[PBEsol] cubic K2 O4 Zn1 Zr1 (F-43m, no. 216) (remark: doubtful: it includes the strain energy of another functional's geometry): formation energy = -1.99 eV per atom
[PBE+U] orthorhombic Eu1 Li2 Nb2 O7 (Cmcm, no. 63): formation energy = -3.02 eV per atom
[PBE] rhombohedral S7 Se1 Sn4 (R3m, no. 160): formation energy = -0.36 eV per atom
[PBEsol] tetragonal Nb1 O6 Sc1 Sr2 (P4/mmm, no. 123): formation energy = -3.19 eV per atom
[rev-vdW-DF2] orthorhombic Ag3 Ga2 Zn3 (Amm2, no. 38) (remark: doubtful: it includes the strain energy of another functional's geometry): formation energy = 0.01 eV per atom
[PBE+U] tetragonal C4 Eu1 Ir4 (P42/nmc, no. 137): formation energy = 0.73 eV per atom
[PBE+U] orthorhombic Ag2 Co1 Ge2 O6 (Fdd2, no. 43): formation energy = -1.45 eV per atom
[SevenNet-0 (machine-learned potential)] orthorhombic Mg1 O4 Zn3 (Pmc21, no. 26), ordered Pmc21 structure with 33% unlike-atom pairs: formation energy = -1.77 eV per atom
[PBE+D3(BJ)] Hf3TiS8 (P2/m): formation energy = -1.62 eV per atom
[rVV10] orthorhombic Mo3 Nb1 Se2 Te6 (Imm2, no. 44): formation energy = -0.30 eV per atom
[PBE] monoclinic Al1 Ga1 N3 Y1 (P21, no. 4): formation energy = -1.11 eV per atom
[MACE-MPA-0 (machine-learned potential)] tetragonal Al1 Au1 O2 (P4/mmm, no. 123) (remark: doubtful: it includes the strain energy of another functional's geometry): formation energy = -1.18 eV per atom